crystal, space group, method, result
UAc₃Ce₂N₆, C2/m, r2SCAN meta-GGA, nitrogen 2p density of states at the Fermi energy per eV per nitrogen atom 0.019
Fe₃S₄, P-1, r2SCAN meta-GGA, iron 3d density of states at the Fermi energy per eV per iron atom 0.42; sulfur 3p density of states at the Fermi energy per eV per sulfur atom 0.23
GaAgLa₆, I4/mmm, r2SCAN meta-GGA, lanthanum 5d density of states at the Fermi energy per eV per lanthanum atom 0.77; lanthanum 4f density of states at the Fermi energy per eV per lanthanum atom 0.091; silver 4d density of states at the Fermi energy per eV per silver atom 0.071; gallium 4s density of states at the Fermi energy per eV per gallium atom 0.014; gallium 4p density of states at the Fermi energy per eV per gallium atom 0.59
RhIn3, Cmcm, r2SCAN meta-GGA, rhodium 4d density of states at the Fermi energy per eV per rhodium atom 0.34; indium 5s density of states at the Fermi energy per eV per indium atom 0.054; indium 5p density of states at the Fermi energy per eV per indium atom 0.24
AlGaRh₂Ni₂Ti₂, P-4m2, r2SCAN meta-GGA, titanium 3d density of states at the Fermi energy per eV per titanium atom 0.39; nickel 3d density of states at the Fermi energy per eV per nickel atom 0.30; rhodium 4d density of states at the Fermi energy per eV per rhodium atom 0.18; gallium 4s density of states at the Fermi energy per eV per gallium atom 0.004; gallium 4p density of states at the Fermi energy per eV per gallium atom 0.16; aluminum 3p density of states at the Fermi energy per eV per aluminum atom 0.17
In₅Ag₄Sr₂, Immm, r2SCAN meta-GGA, strontium 4d density of states at the Fermi energy per eV per strontium atom 0.45; silver 4d density of states at the Fermi energy per eV per silver atom 0.047; indium 5s density of states at the Fermi energy per eV per indium atom 0.057; indium 5p density of states at the Fermi energy per eV per indium atom 0.45
In₅Ni₁₁, P2/m, r2SCAN meta-GGA, nickel 3d density of states at the Fermi energy per eV per nickel atom 0.76; indium 5s density of states at the Fermi energy per eV per indium atom 0.061; indium 5p density of states at the Fermi energy per eV per indium atom 0.16
In₂Ir₃La₅, I2₁3, r2SCAN meta-GGA, lanthanum 5d density of states at the Fermi energy per eV per lanthanum atom 1.13; lanthanum 4f density of states at the Fermi energy per eV per lanthanum atom 0.14; iridium 5d density of states at the Fermi energy per eV per iridium atom 0.44; indium 5s density of states at the Fermi energy per eV per indium atom 0.042; indium 5p density of states at the Fermi energy per eV per indium atom 0.89